First-principles data

Within vdW-DF-cx, Nb1 Te2 (R3m) is found to have a (ρλ)_ab of 13.48 10⁻¹⁶ Ω m² and a ρ0λ along c of 171.0 10⁻¹⁶ Ω m².